First-principles data

r2SCAN predicts that Cu3CrSe4 in P-43m, No. 215 has an atomic volume of 21.9 Å³/atom.